{"formula": "rock-salt MgO", "case": "Sc incorporated on the Mg sublattice complexed with a H interstitial defect (Sc_Mg–H_i), charge +1, spin 1/2, about C3v symmetry, nucleus: Mg with 6 O at 2.06 to 2.14 Å, 3.62 Å from the atom with the most spin, mean of 6 alike", "xc": "HSE06", "remark": "this charge is never the stable one; the isotropic part lacks core polarization", "principal ²⁵Mg hyperfine value (smallest in size) [MHz]": -0.56, "principal ²⁵Mg hyperfine value (middle in size) [MHz]": -0.61, "principal ²⁵Mg hyperfine value (largest in size) [MHz]": -1.02}
{"formula": "4H-SiC", "sg": "P6_3mc", "case": "As incorporated on the Si sublattice complexed with Mg incorporated on the Si sublattice (As_Si–Mg_Si), 4H polytype, charge 0, spin 1/2, on the quasi-cubic site of Si and the quasi-cubic site of Si, about C1 symmetry, nucleus: Mg with 4 C at 2.06 to 2.17 Å, part of the defect, 2.17 Å from the atom with the most spin", "xc": "HSE06", "remark": "the isotropic part lacks core polarization", "principal ²⁵Mg hyperfine value (smallest in size) [MHz]": -3.04, "principal ²⁵Mg hyperfine value (middle in size) [MHz]": 7.36, "principal ²⁵Mg hyperfine value (largest in size) [MHz]": 7.38}